Calculated properties

Formula	Case	Theory	Remark	Result
clean Ir(111)	band of the Si-H stretch of SiH bonded to Cl and two Ir (one mode per cell) at the reacting site before the step SiH2Cl* → SiH2* + Cl* (earlier: SiH2Cl2 dissociates at its bond to Cl), computational cell 1.0 nm² in area	rev-vdW-DF2	one H had left the Si atom beforehand, which the equation doesn't show	average bond length for the stretching mode 1.490 Å
hydroxylated m-HfO2(-111) with 2.3 terminal and 2.3 bridging OH groups per nm²	band of the Si-Cl stretch of Cl bonded to Si (mixed with the skeletal bend at Si bonded to three Cl and two O; one mode per cell) at the reacting site after the step O-H* + SiCl4 → O-SiCl3* + HCl, computational cell 1.3 nm² in area	r2SCAN+rVV10	the product may have lower forms	average bond length for the stretching mode 2.120 Å; longitudinal Cartesian force constant between the bonded atoms 9.1 eV/Å²; share of the assigned vibration in the band 42 %
amorphous SiO2 with 4.1 OH per nm²	band of the Si-O stretch of OH bonded to Si (mixed with the Si-O stretch of O bonded to Hf and Si; 2 modes per cell) at the reacting site after the step O-H* + O-Hf(C5H5)(NMe2)2* → (O)2Hf(C5H5)(NMe2)* + HNMe2 (earlier: HfCp(NMe2)3 binds at O-H and loses NMe2 as HNMe2), 1.5 nm² cell	r2SCAN+rVV10	one small patch, and a learned potential made the glass; the product may have lower forms	average bond length for the stretching mode 1.608 Å; longitudinal Cartesian force constant between the bonded atoms 29.5 eV/Å²; share of the assigned vibration in the band 67 %
bare Mo(110)	band of the B-F stretch of F bonded to B and Mo (one mode per cell) at the reacting site before the step F* + BF2* → BF3 (earlier: BF3 dissociates at its bond to F), 1.1 nm² cell	DFT (PBEsol)	-	average bond length for the stretching mode 1.396 Å
hydroxylated α-Al2O3(0001), with 15.3 bridging OH per nm²	band of the Si-O stretch of O bonded to two Al and Si (one mode per cell) at the reacting site before the step O-H* + O-SiMe2(NMe2)* → (O)2SiMe2* + HNMe2 (earlier: SiMe2(NMe2)2 binds at O-H and loses NMe2 as HNMe2), 1.4 nm² cell	r2SCAN+rVV10	-	average bond length for the stretching mode 1.643 Å; longitudinal Cartesian force constant between the bonded atoms 23.2 eV/Å²; share of the assigned vibration in the band 71 %
(2×1)-reconstructed Ge(100) surface with each dimer capped by one SH and one H and all SH on the same side of the row	band of the antisymmetric C-H stretch of CH3 bonded to N (the lower in wavenumber of 2 such; 9 modes per cell) at the reacting site after the step S-H* + Hf(NMe2)4 → S-Hf(NMe2)3* + HNMe2, computational cell 1.3 nm² in area	r2SCAN+rVV10	the product may have lower forms	average bond length for the stretching mode 1.101 Å; longitudinal Cartesian force constant between the bonded atoms 27.6 eV/Å²
clean GaAs(110) slab	band of the Ga-N stretch of N bonded to two C and Ga (mixed with the motion of the slab's own bonds; skeletal bend at N bonded to two C and Ga; the lower in wavenumber of 2 such; one mode per cell) at the reacting site after the step SiMe3(NMe2) → SiMe3* + NMe2*, computational cell 1.4 nm² in area	DFT (PBEsol)	the product may have lower forms	average bond length for the stretching mode 1.869 Å
clean Ru(0001)	band of the symmetric Ru-C stretch of CH2 bonded to C and three Ru (mixed with the skeletal bend at Ru bonded to C and 9 Ru; one mode per cell) at the reacting site after the step ZnEt2 → ZnEt* + Et*, computational cell 1.0 nm² in area	r2SCAN+rVV10	the product may have lower forms	average bond length for the stretching mode 2.204 Å; longitudinal Cartesian force constant between the bonded atoms 3.3 eV/Å²; share of the assigned vibration in the band 58 %
clean Rh(111)	band of the C-C stretch of CH bonded to two C and Rh (mixed with the skeletal bend at Rh bonded to two C and 9 Rh; the 2nd highest in wavenumber of 3 such; one mode per cell) at the reacting site after the step RuCp2 → Ru(C5H5)* + C5H5*, computational cell 1.0 nm² in area	rev-vdW-DF2	the product may have lower forms	average bond length for the stretching mode 1.473 Å
amorphous InGaZnO4 with 6.9 OH per nm²	band of the O-H stretch of hydrogen-bonded OH bonded to Ga and In (one mode per cell) at the reacting site before the step O-H* + HfCl4 → O-HfCl3* + HCl, 1.2 nm² cell	rev-vdW-DF2	one small patch, and a learned potential made the glass	average bond length for the stretching mode 0.995 Å
OH-terminated Si(111) (one OH per surface Si atom)	band of the Si-O stretch of OH bonded to Si (4 modes per cell) at the reacting site after the step O-H* + MoO2Cl2 → O-MoO2Cl* + HCl, computational cell 1.2 nm² in area	rev-vdW-DF2	an idealized termination; the product may have lower forms	average bond length for the stretching mode 1.677 Å
AlN(0001) with H2O on one quarter of the topmost Al atoms and OH on all the others	band of the O-H stretch of OH bonded to Al (one mode per cell), computational cell 1.0 nm² in area	r2SCAN+rVV10	the slab has an unscreened polarization field	average bond length for the stretching mode 0.962 Å
NH2/NH-terminated β-Si3N4(0001) (6.0 NH2 nm⁻², 6.0 NH nm⁻²)	band of the Mo-C stretch of C bonded to Mo and O (mixed with the torsion of NH2 bonded to Si; the lower in wavenumber of 2 such; one mode per cell) at the reacting site after the step Mo(CO)6 → Mo(CO)5* + CO, computational cell 1.5 nm² in area	rev-vdW-DF2	the product may have lower forms	average bond length for the stretching mode 2.029 Å
bare MgO(100)	band of the symmetric C-H stretch of CH3 bonded to Si (2 modes per cell) at the reacting site after the step SiMe3(NMe2) → SiMe3* + NMe2*, 1.4 nm² cell	r2SCAN+rVV10	the product may have lower forms	average bond length for the stretching mode 1.095 Å; longitudinal Cartesian force constant between the bonded atoms 29.8 eV/Å²
θ_O = 0.5 ML on W(110), threefold hollow sites, (2×1)	band of the symmetric Si-C stretch of CH3 bonded to Si (one mode per cell) at the reacting site after the step SiMe3(NMe2) → SiMe3* + NMe2*, computational cell 1.1 nm² in area	r2SCAN+rVV10	the product may have lower forms	average bond length for the stretching mode 1.859 Å; longitudinal Cartesian force constant between the bonded atoms 15.1 eV/Å²
hydroxylated hexagonal La2O3(0001), with 10.0 OH per nm²	band of the O-H stretch of hydrogen-bonded OH bonded to two La and Mo (one mode per cell) at the reacting site after the step O-H* + MoO2Cl2 → O-MoO2Cl* + HCl, 1.2 nm² cell	DFT (PBEsol)	one of several forms of this termination; the product may have lower forms	average bond length for the stretching mode 0.998 Å
Si0.5Ge0.5(100)-(2×1), with one Cl on each dimer atom	band of the Si-Cl stretch of Cl bonded to Si (4 modes per cell), 1.2 nm² cell	rev-vdW-DF2	one random arrangement of the alloy	average bond length for the stretching mode 2.061 Å
hydroxylated monoclinic ZrO2(001) (bridging OH density 7.5 nm⁻²)	band of the O-H stretch of OH bonded to Hf and two Zr (one mode per cell) at the reacting site after the step O-H* + HfCl4 → O-HfCl3* + HCl, computational cell 1.1 nm² in area	r2SCAN+rVV10	the product may have lower forms	average bond length for the stretching mode 0.965 Å; longitudinal Cartesian force constant between the bonded atoms 47.6 eV/Å²
clean Co(0001)	band of the Co-C stretch of CH bonded to two C and Co (mixed with the motion of the slab's own bonds; one mode per cell) at the reacting site after the step aniline → NHPh* + H* (aniline dissociates at a bond to H), computational cell 0.8 nm² in area	r2SCAN+rVV10	the product may have lower forms	average bond length for the stretching mode 2.035 Å; longitudinal Cartesian force constant between the bonded atoms 5.3 eV/Å²; share of the assigned vibration in the band 20 %